Computed values

Compound, Space group, System, Theory, Remark, "Uniaxial stress, positive in tension [GPa]"
C7H6ClNO4S, P-1, "-1.5% uniaxial strain along [001], other dimensions held", r2SCAN+D3(BJ), -, -0.265
Ti3AlN, Pm-3m, +1.2% uniaxial strain along [001], GGA-PBEsol, -, 0.223
Al2Li3La, P6/mmm, +0.5% uniaxial strain along [11-20], r²SCAN, doubtful, -2.778
Pb3Sn3S4Se2, P3m1, -1% uniaxial strain along [11-20], r2SCAN+SOC, -, -0.458
tetragonal WO3, P4/ncc, -1.5% uniaxial strain along [001], r²SCAN, -, -2.966
Bi-IV, Cmce, +3% uniaxial strain along [001], GGA-PBEsol, -, 1.538
D03-ordered AlFe3, -, -0.75% uniaxial strain along [110], r²SCAN, "doubtful: the cells may differ in a second way, such as a distortion that only some of them made, so their differences needn't come from the stated change", 4.181
C4H6AuF6N2P, Pa-3, +2% uniaxial strain along [110], rVV10, -, 0.342